Computed values

Compound & Case & Method & Remark & Lower limit of the base-10 logarithm of the rate of uptake on oxidised TiN relative to that on HfO$_{2}$ at 150 °C & Lower limit of the base-10 logarithm of the rate of uptake on oxidised TiN relative to that on HfO$_{2}$ at 250 °C & Upper limit of log10 of the uptake rate on oxidised TiN over that on HfO$_{2}$ at 150 °C & Upper limit of log10 of the uptake rate on oxidised TiN over that on HfO$_{2}$ at 250 °C \\
\hline
TiN(111), with a full layer of O in the places of the next N, and H on one O in three versus amorphous HfO2 with 6.7 OH per nm² & initial uptake of tetrakis(dimethylamido)hafnium after the inhibitor butanethiol (100 Pa; a full layer wherever it stays), precursor at 10 Pa & transition-state theory on rev-vdW-DF2//r²SCAN+rVV10 (no better than guessing on published processes) & this method missed its lab check on sticking probabilities; first steps on ideal surfaces, not a film's selectivity; one patch of a glass that a learned potential made; the limits are for a further step that takes 1 s or no time; this approach missed its lab check on selectivity; uptake on HfO2 may be too low; uptake on oxidised TiN is rough & 0.0 & 0.3 & 9.2 & 9.6 \\